DFT results

Compound, Space group, Case, Functional, Remark, Result
amorphous In-Zn oxide (In:Zn = 1:5), -, "O atom (bonded to 4 Zn; 2.01 Å from the defect) at interstitial H (charge +1; as a hydroxyl; nearest metals In at 2.5 Å, Zn at 2.5 Å, Zn at 2.6 Å, Zn at 2.8 Å and Zn at 2.8 Å)", LAK on r²SCAN geometries, such values missed their lab check; a learned potential made the glass; includes a lasting rearrangement of the glass, NQCC C_Q for ¹⁷O -2.10 MHz
"AlN(10-10), with one NH2 on each top Al and one H on each top N", -, "band of the antisymmetric Al-N stretch of NH bonded to three Al (one mode per cell) at the reacting site after the step N-H* + HfCl4 → N-HfCl3* + HCl, 0.9 nm² cell", DFT-PBEsol, the product may have lower forms, average length of the bonds undergoing the stretching vibration 1.883 Å
"Ca,W-codoped polar orthorhombic HfO₂ (Pca2₁) with 3.12% Ca and 3.12% W on the cation sites", -, "no applied stress, one SQS realization with cell contents Hf₃₀CaWO₆₄", DFT (r2SCAN), -, "⟨ε^S⟩, static relative permittivity 22.6; ε_a at fixed strain (static, long axis) 19.9; static dielectric tensor component ε_22 at constant strain 24.5; static dielectric constant parallel to the polarization axis c at constant strain 23.3"
a free-standing (110) film of 8 cation layers cut from monoclinic (P21/c) Hf0.5Zr0.5O2, -, "Hf and Zr in alternate planes, with 1 HF taken up on each face per 38 Å² cell", LDA on r²SCAN+rVV10 geometries, not checked against measurements, "surface energy σ (mean of both faces, relative to the crystal and free HF at 0 K) 0.6 J/m^2; E_form from bulk monoclinic P21/c and free molecular HF at 0 K 172.7 meV per cation; bulk energy difference ΔE, parent phase minus monoclinic (P21/c) phase 0.3 meV per cation; integral adsorption energy per HF, starting from the uncovered film (negative for exothermic uptake) -2.529 eV"
Al₇BN₈, "Cm, monoclinic", "Sc incorporated on the Al sublattice (Sc(Al)), alloy with ordered site occupancy, 4b crystallographic site with 4 adjacent nitrogen atoms, 1.90 Å away on average", DD-RSH-CAM, -, "nearest-neighbour Sc–N distance, charge state -2 2.07 Å; displacement of Sc from the lattice site in charge state -2 0.19 Å; nearest-neighbour Sc–N distance, charge state -4 2.07 Å; displacement of Sc from the lattice site in charge state -4 0.18 Å"
"m-HfO₂(1̄11) surface, adsorbate-free", -, "reaction InMe3 → InMe2* + Me* (dissociative adsorption), in-plane supercell area of 1.31 nm²", r²SCAN+rVV10, -, "top of the slab's occupied states referenced to vacuum before the step -6.86 eV; slab LUMO energy relative to vacuum before the reaction step -2.34 eV; change in the cell's outward dipole with the products adsorbed, from the surface before the step 0.09 e Å"
one Cl atom on free-standing graphene with a divacancy whose 4 rim atoms are replaced by N and O in turn, -, at its landing spot on the sheet, HSE06-D3(BJ) on r²SCAN+rVV10 geometries, -, total spin magnetic moment 1 μ_B
product complex of the gas-phase ligand exchange Ti(N(CH3)2)2Cl2 + Al(CH3)3 → Ti(N(CH3)2)(CH3)Cl2 + Al(N(CH3)2)(CH3)2, -, spin multiplicity 1, ωB97X-D3(BJ), -, titanium–nitrogen distance for the bond that the reaction cleaves 2.12 Å; Mayer bond index of the Ti-N bond that the reaction cleaves 0.61; aluminum–carbon distance for the bond that the reaction cleaves 3.83 Å; Mayer bond index of the Al-C bond that the reaction cleaves 0.00; r_Ti–C (bond formed during the reaction) 2.02 Å; MBO(Ti–C) for the bond formed during the reaction 1.28
zinc-blende Si₀.₅Ge₀.₅, "F4̄3m, cubic", "complex formed by B incorporated on the Si sublattice and Sb incorporated on the Si sublattice (B(Si)–Sb(Si)), an ordered alloy, charge 0, Cs symmetry, local vibrational mode: the 2nd highest of 3", DFT (r2SCAN), -, "ν_harm 546 cm-1; ω_harm (64-site cell, 1 k-point) 560 cm-1; mode wavenumber in the harmonic approximation (defect B as B-10 rather than B-11) 571 cm-1"
corundum (aluminium oxide), -, "complex formed by C incorporated on the O sublattice and Zn incorporated on the Al sublattice (C(O)–Zn(Al)), charge 0, spin 1/2, about C1 symmetry, nucleus: Al with 5 O at 1.80 to 2.03 Å and 1 C at 2.00 Å, 2.0 Å from the atom with the most spin", DD-PBE0 on HSE06 geometries, this charge is never the stable one; the isotropic part lacks core polarization, isotropic hyperfine parameter a for ²⁷Al 18.4 MHz; ²⁷Al dipolar hyperfine coupling b (A_∥ = a_iso + 2b) 5.74 MHz
anatase TiO2 with 1 In for Ti and 1 Cl for O in 16 formula units, -, "lowest arrangement found, stress-free, space group Pm, the ideal anatase cell's axes a ≤ b", r²SCAN+rVV10, not checked against measurements; includes local shifts around the defects, avg. Ti polar shift ∥ a 0.038 Å; average b-axis polar displacement of titanium atoms 0.000 Å; c component of the average Ti polar displacement 0.001 Å
surface reaction CH₃CH(CH₃)OH_ads → CH₃CH(CH₂)OH_ads + H_ads on Ru(0001) with 9.8 × 10¹⁴ cm⁻² of preadsorbed O, -, in-plane cell area 1.02 nm², harmonic transition-state theory on RPBE//rev-vdW-DF2, "the barrier may be too high, as the path starts above the reactants' lowest state; any barrier to entering the layer is left out; may be too fast, as any rise to the separated fragments isn't counted", "log10 of the reactive sticking coefficient at 300 °C, neglecting site blocking by the layer -14.1"
AlCl₃* on Al/Ir-terminated IrAl(110) precovered with 2.9 PF₃/nm², -, in-plane cell area 1.02 nm², optB88-vdW//rev-vdW-DF2, the same calculation in rev-vdW-DF2 missed its lab check on clean surfaces, "adsorption energy (negative values indicate binding) -2.16 eV; change in adsorbate binding energy from the clean surface (positive = weakened, negative = strengthened) -0.08 eV"
non-crystalline In–Ga–Zn oxide with [In]:[Ga]:[Zn] = 2:1:2, -, "O atom (bonded to 2 In and 1 Ga; to 2 In, 1 Ga and 1 Zn without the defect; 2.79 Å from the defect) at an O vacancy holding one H (charge -1; as H on metal; the missing O was bonded to 3 In and 1 Ga; nearest metals Ga at 1.8 Å, In at 2.2 Å, In at 2.4 Å, In at 2.5 Å and Ga at 3.4 Å)", HSE06 on r²SCAN geometries, "such values missed their lab check; a learned potential made the glass; it may ionize in a larger cell; metals trap two of the electrons, and in HSE06 such forms are almost never as stable as charge +1", NQCC C_Q for ¹⁷O 3.60 MHz
SnF(hmds) + e⁻ → SnF + hmds⁻ DEA channel in the gas phase, -, hmds: bis(trimethylsilyl)amido, ωB97M-V//ωB97X-D3(BJ), not checked against measurements, "E_th (thermochemical, 0 K) 0.96 eV"
non-crystalline In–Ga–Zn oxide with [In]:[Ga]:[Zn] = 1:3:6, -, "O atom (bonded to 1 Ga and 3 Zn; 2.59 Å from the defect) at interstitial H (charge -1; as H on metal; nearest metals In at 1.8 Å, Zn at 1.9 Å, Zn at 2.5 Å, Zn at 3.0 Å and Zn at 3.0 Å)", DFT (r2SCAN), "not checked against measurements; a learned potential made the glass; usually not the lowest form at this charge; without the cell's charged background, about 0.2 eV higher per unit of positive charge; with the core hole its sign may differ", "O 1s binding energy shift in the initial-state approximation, relative to the O mean in the pristine film 0.09 eV; initial-state oxygen 1s core-electron binding energy minus that of the same atom without the defect 0.09 eV"
"Cl adsorbed on clean RuAl(110), coverage 16.0 nm⁻²", -, "reaction HCl(g) → Cl(surface) + 1/2 H2(g), surface area of 1.00 nm² per cell", rev-vdW-DF2//r²SCAN+rVV10, "r2SCAN+rVV10 missed its lab check; a rebuilt layer, which a real surface needn't reach; r2SCAN+rVV10's magnetism here may be an artefact", "cumulative average reaction energy up to this coverage, starting from zero -0.97 eV"
"Si–O bond scission in Si(CH₃)F₂-OSiH₃, a molecular model of low-k organosilicate glass, via acidic hydrolysis with H₃O⁺ in water", -, "plus 3 explicit H2O, etchant conc. 1 M, proceeding associatively", r²SCAN-D4/SMD//B3LYP-D4, "this method missed its lab check; probably too high, as the hydronium must stay beside the bond", "ΔG(separated reactants → reactant complex) at 25 °C 36.1 kJ mol⁻¹; G_rel of the 1st intermediate (adduct, T = 25 °C, referenced to separated reactants) 82.8 kJ mol⁻¹; relative Gibbs energy of TS2 (hydrogen transfer, 25 °C, separated reactants as zero) 89.4 kJ mol⁻¹; Gibbs free energy change from the separated reactants to the second intermediate, an adduct, at 25 °C 83.2 kJ mol⁻¹; Gibbs energy ΔG of the post-reactive complex relative to the reactants at infinite separation (25 °C) 51.1 kJ mol⁻¹"
indium gallium zinc oxide, "P2/m, monoclinic", "complex formed by Li incorporated on the Zn sublattice and Sn incorporated on the Ga sublattice (Li(Zn)–Sn(Ga)), ordered cation arrangement, net magnetization 1 μB (q = +1), 0 μB (q = 0)", DD-r²SCAN + one-dimensional multiphonon theory with HSE06 coupling, "other routes probably dominate; such values missed their lab check badly, and real capture can be far faster", "direct multiphonon electron capture cross-section at room temperature, charge state +1 3.9e-24 cm²"
Ge–Si bond oxidation in GeH(OH)₂-SiH₃ (SiGe cluster model) by aqueous H₂O₂, -, "3 additional explicit water molecules, 1 M etchant, stepwise oxidation", LC-ωPBE-D3(BJ)/SMD//B3LYP-D4, "this method missed its lab check; in ωB97M-V/SMD it lies below a neighboring minimum, so is no barrier from that side", ΔG(isolated reactants → transition state 2) for cleavage of the Ge–Si bond at 25 °C 99.2 kJ mol⁻¹
(101)-oriented alpha-cristobalite SiO₂ with 4.9 Q3 Si-OH surface sites per nm², -, "band of the antisymmetric N-C stretch of CH3 bonded to N (mixed with the rock of CH3 bonded to N; the lower in wavenumber of 2 such; one mode per cell) at the reacting site after the step O-H* + HfCp(NMe2)3 → O-Hf(NMe2)3* + CpH, in-plane cell area of 1.6 nm²", rev-vdW-DF2, not checked against measurements; the product may have lower forms, IR intensity per cell with the field normal to the surface 11 km/mol
non-crystalline In–Ga–Zn oxide with [In]:[Ga]:[Zn] = 1:2:1, -, "O atom (bonded to 2 In and 1 Ga; 3.55 Å from the defect) at an O vacancy holding two H (charge 0; as two H on metals; the missing O was bonded to 2 Ga and 1 Zn; nearest metals Zn at 1.7 Å, Ga at 1.9 Å, Ga at 2.1 Å, Ga at 3.1 Å and Zn at 3.3 Å)", DFT (r2SCAN), not checked against measurements; a learned potential made the glass; with the core hole its sign may differ, "O 1s binding energy shift in the initial-state approximation, relative to the O mean in the pristine film -0.44 eV; initial-state oxygen 1s core-electron binding energy minus that of the same atom without the defect -0.06 eV"
detachment of the dmap ligand from Al(C₂H₅)₂(dmap)* on NiAl(100) (Al-terminated), -, dmap: 1-dimethylamino-2-propoxide, RPBE//rev-vdW-DF2, this method puts whole depositions too far uphill, "reaction energy relative to isolated adsorbed species, without coadsorbate interactions -0.55 eV"
Mo diffusion along the Σ5(310)[001] STGB in fcc Rh, -, -, DFT-PBEsol, the same calculation in r2SCAN missed its lab check, "total activation energy for diffusion along [001] 1.68 eV; total activation energy for diffusion along [13̄0] 1.83 eV; activation energy in the easiest direction minus the bulk value -2.55 eV; segregation-corrected activation energy difference, Q_gb + E_seg − Q_bulk (easiest direction) -2.75 eV"